Simulation summary

formula; symmetry; system; theory; remark; result
hexagonal HfB2 (hafnium diboride); No. 191; Co diffusion by exchange with a vacancy, at a Hf lattice site with a paired Hf vacancy, rich limits bounded by the pure elements or by spontaneously forming vacancies, no competing compounds included; optB86b-vdW on r2SCAN geometries; "the same calculation in r2SCAN missed its lab check; may not be converged with the cell's size; an upper bound; diffusion in real samples may be far faster"; "activation energy for diffusion including vacancy formation in the hafnium-rich limit 9.33 eV; activation energy for diffusion including vacancy formation in the boron-rich limit 6.21 eV"
hexagonal TaN (tantalum(III) nitride); No. 189; Hf diffusion by exchange with a vacancy, at a Ta lattice site with a paired Ta vacancy, rich limits bounded by the pure elements or by spontaneously forming vacancies, no competing compounds included; RPBE on r2SCAN geometries; "the same calculation in r2SCAN missed its lab check; may not be converged with the cell's size; diffusion in real samples may be far faster"; "activation energy for diffusion including vacancy formation in the tantalum-rich limit 5.75 eV; activation energy for diffusion including vacancy formation in the nitrogen-rich limit 3.78 eV"
hexagonal Re (rhenium); No. 194; Ca diffusion by exchange with a vacancy, on the Re sublattice, in a pair with one Re vacancy; PBEsol on r2SCAN geometries; "the same calculation in r2SCAN missed its lab check on differences between solutes; may not be converged with the cell's size"; "activation energy of diffusion with equilibrium vacancies 4.34 eV; activation energy of diffusion at a fixed vacancy concentration 0.84 eV"
RuTi; Pm-3m; Pd migration by the vacancy mechanism, on Ti's site, paired with a vacancy of Ti, rich limits set by the pure elements or spontaneous vacancies, ignoring other compounds; PBEsol on r2SCAN geometries; "the same calculation in r2SCAN missed its lab check; may not be converged with the cell's size; an upper bound; diffusion in real samples may be far faster"; "activation energy for diffusion including vacancy formation in the ruthenium-rich limit 5.22 eV; activation energy for diffusion including vacancy formation in the titanium-rich limit 6.73 eV"
tetragonal Ru2Al3; No. 139; Rh diffusion by exchange with a vacancy, from Rh_Al plus V_Al, ground-state pair has Rh moved to the Ru sublattice, rich-limit chemical potentials from the elements or vanishing vacancy formation energy, competing compounds neglected; RPBE on r2SCAN geometries; "the same calculation in r2SCAN missed its lab check; an upper bound; diffusion in real samples may be far faster"; "activation energy for diffusion including vacancy formation in the ruthenium-rich limit 2.41 eV; activation energy for diffusion including vacancy formation in the aluminum-rich limit 3.53 eV"
hexagonal MoC (molybdenum monocarbide); No. 187; Na diffusion by exchange with a vacancy, at a Mo lattice site with a paired Mo vacancy, rich limits bounded by the pure elements or by spontaneously forming vacancies, no competing compounds included; DFT-r2SCAN; "this method missed its lab check; diffusion in real samples may be far faster"; "activation energy for diffusion including vacancy formation in the molybdenum-rich limit 8.32 eV; activation energy for diffusion including vacancy formation in the carbon-rich limit 7.89 eV"
Ni2Si; Pnma; Be migration by the vacancy mechanism, on Ni's site, paired with a vacancy of Ni, axes b < a < c, rich limits set by the pure elements or spontaneous vacancies, ignoring other compounds; DFT-r2SCAN; "this method missed its lab check; diffusion in real samples may be far faster"; "activation energy for diffusion including vacancy formation in the nickel-rich limit 2.24 eV; activation energy for diffusion including vacancy formation in the silicon-rich limit 1.45 eV"
hexagonal TaSi2 (tantalum disilicide); No. 180; Re diffusion by exchange with a vacancy, at a Ta lattice site with a paired Ta vacancy, rich limits bounded by the pure elements or by spontaneously forming vacancies, no competing compounds included; RPBE on r2SCAN geometries; "the same calculation in r2SCAN missed its lab check; an upper bound; diffusion in real samples may be far faster"; "activation energy for diffusion including vacancy formation in the tantalum-rich limit 8.20 eV; activation energy for diffusion including vacancy formation in the silicon-rich limit 6.87 eV"
trigonal Ta2N (tantalum heminitride); No. 162; La diffusion by exchange with a vacancy, at a Ta lattice site with a paired Ta vacancy, rich limits bounded by the pure elements or by spontaneously forming vacancies, no competing compounds included; RPBE on r2SCAN geometries; "the same calculation in r2SCAN missed its lab check; diffusion in real samples may be far faster"; "activation energy for diffusion including vacancy formation in the tantalum-rich limit 5.43 eV; activation energy for diffusion including vacancy formation in the nitrogen-rich limit 4.25 eV"
trigonal Ni2Al3; No. 164; Be diffusion by exchange with a vacancy, at an Al lattice site with a paired Al vacancy, rich limits bounded by the pure elements or by spontaneously forming vacancies, no competing compounds included; DFT-r2SCAN; "this method missed its lab check; an upper bound; diffusion in real samples may be far faster"; "activation energy for diffusion including vacancy formation in the nickel-rich limit 3.25 eV; activation energy for diffusion including vacancy formation in the aluminum-rich limit 4.32 eV"
cubic AuAl2 (gold dialuminide); No. 225; V_Al migration, self-diffusion, element-rich limits from the pure elements or the onset of spontaneous vacancy formation, other compounds neglected; DFT-r2SCAN; "this method missed its lab check; diffusion in real samples may be far faster"; "activation energy for diffusion including vacancy formation in the gold-rich limit 2.27 eV; activation energy for diffusion including vacancy formation in the aluminum-rich limit 3.00 eV"
tetragonal Nb4N3; No. 139; Ti diffusion by exchange with a vacancy, at a Nb lattice site with a paired Nb vacancy, rich limits bounded by the pure elements or by spontaneously forming vacancies, no competing compounds included; PBEsol on r2SCAN geometries; "the same calculation in r2SCAN missed its lab check; diffusion in real samples may be far faster"; "activation energy for diffusion including vacancy formation in the niobium-rich limit 5.81 eV; activation energy for diffusion including vacancy formation in the nitrogen-rich limit 3.77 eV"
Cu; Fm-3m; Os migration by the vacancy mechanism, on Cu's site, paired with a vacancy of Cu; optB86b-vdW on r2SCAN geometries; the same calculation in r2SCAN missed its lab check on differences between solutes; "activation energy of diffusion with equilibrium vacancies 2.57 eV; activation energy of diffusion at a fixed vacancy concentration 1.43 eV"
cubic ZrC (zirconium(IV) carbide); No. 225; Sn diffusion by exchange with a vacancy, at a Zr lattice site with a paired Zr vacancy, rich limits bounded by the pure elements or by spontaneously forming vacancies, no competing compounds included; optB86b-vdW on r2SCAN geometries; "the same calculation in r2SCAN missed its lab check; a lower path may be missing; diffusion in real samples may be far faster"; "activation energy for diffusion including vacancy formation in the zirconium-rich limit 10.66 eV; activation energy for diffusion including vacancy formation in the carbon-rich limit 9.48 eV"
cubic ScAl; No. 221; Ga diffusion by exchange with a vacancy, from Ga_Sc plus V_Sc, ground-state pair has Ga moved to the Al sublattice, rich-limit chemical potentials from the elements or vanishing vacancy formation energy, competing compounds neglected; RPBE on r2SCAN geometries; "the same calculation in r2SCAN missed its lab check; the whole cell distorts, so it may depend on the cell's size; an upper bound; diffusion in real samples may be far faster"; "activation energy for diffusion including vacancy formation in the scandium-rich limit 1.88 eV; activation energy for diffusion including vacancy formation in the aluminum-rich limit 1.02 eV"
tetragonal MoSi2 (moly disilicide); No. 139; Sc diffusion by exchange with a vacancy, at a Mo lattice site with a paired Mo vacancy, rich limits bounded by the pure elements or by spontaneously forming vacancies, no competing compounds included; PBEsol on r2SCAN geometries; "the same calculation in r2SCAN missed its lab check; may not be converged with the cell's size; an upper bound; diffusion in real samples may be far faster"; "activation energy for diffusion including vacancy formation in the molybdenum-rich limit 9.78 eV; activation energy for diffusion including vacancy formation in the silicon-rich limit 7.98 eV"
cubic NiAl (nickel monoaluminide); No. 221; Y diffusion by exchange with a vacancy, at an Al lattice site with a paired Al vacancy, rich limits bounded by the pure elements or by spontaneously forming vacancies, no competing compounds included; DFT-r2SCAN; "this method missed its lab check; diffusion in real samples may be far faster"; "activation energy for diffusion including vacancy formation in the nickel-rich limit 2.58 eV; activation energy for diffusion including vacancy formation in the aluminum-rich limit 3.64 eV"
hexagonal Ru (elemental ruthenium); No. 194; Ir diffusion by exchange with a vacancy, on the Ru sublattice, in a pair with one Ru vacancy; optB86b-vdW on r2SCAN geometries; the same calculation in r2SCAN missed its lab check on differences between solutes; "activation energy of diffusion with equilibrium vacancies 5.33 eV; activation energy of diffusion at a fixed vacancy concentration 2.40 eV"
HfC; Fm-3m; Ni migration by the vacancy mechanism, on C's site, paired with a vacancy of C, rich limits set by the pure elements or spontaneous vacancies, ignoring other compounds; RPBE on r2SCAN geometries; "the same calculation in r2SCAN missed its lab check; diffusion in real samples may be far faster"; "activation energy for diffusion including vacancy formation in the hafnium-rich limit 2.72 eV; activation energy for diffusion including vacancy formation in the carbon-rich limit 3.84 eV"
orthorhombic NiSi (nickel monosilicide); No. 62; Sb diffusion by exchange with a vacancy, substitutional on the Si site, paired with a Si vacancy, b < a < c setting, chemical potentials limited by the elemental phases or spontaneous vacancy formation, competing compounds neglected; PBEsol on r2SCAN geometries; "the same calculation in r2SCAN missed its lab check; an upper bound; diffusion in real samples may be far faster"; "activation energy for diffusion including vacancy formation in the nickel-rich limit 2.00 eV; activation energy for diffusion including vacancy formation in the silicon-rich limit 3.18 eV"
cubic Ag (metallic silver); No. 225; Li diffusion by exchange with a vacancy, on the Ag sublattice, in a pair with one Ag vacancy; PBEsol on r2SCAN geometries; the same calculation in r2SCAN missed its lab check on differences between solutes; "activation energy of diffusion with equilibrium vacancies 1.68 eV; activation energy of diffusion at a fixed vacancy concentration 0.69 eV"
Ti2N; P42/mnm; Rh migration by the vacancy mechanism, on Ti's site, paired with a vacancy of Ti, rich limits set by the pure elements or spontaneous vacancies, ignoring other compounds; RPBE on r2SCAN geometries; "the same calculation in r2SCAN missed its lab check; diffusion in real samples may be far faster"; "activation energy for diffusion including vacancy formation in the titanium-rich limit 5.11 eV; activation energy for diffusion including vacancy formation in the nitrogen-rich limit 3.34 eV"
cubic OsAl; No. 221; Sc diffusion by exchange with a vacancy, at an Al lattice site with a paired Al vacancy, rich limits bounded by the pure elements or by spontaneously forming vacancies, no competing compounds included; RPBE on r2SCAN geometries; "the same calculation in r2SCAN missed its lab check; an upper bound; diffusion in real samples may be far faster"; "activation energy for diffusion including vacancy formation in the osmium-rich limit 5.59 eV; activation energy for diffusion including vacancy formation in the aluminum-rich limit 6.32 eV"
CoSi2; Fm-3m; Cr migration by the vacancy mechanism, on Co's site, paired with a vacancy of Co, rich limits set by the pure elements or spontaneous vacancies, ignoring other compounds; DFT-r2SCAN; "this method missed its lab check; an upper bound; diffusion in real samples may be far faster"; "activation energy for diffusion including vacancy formation in the cobalt-rich limit 3.58 eV; activation energy for diffusion including vacancy formation in the silicon-rich limit 2.35 eV"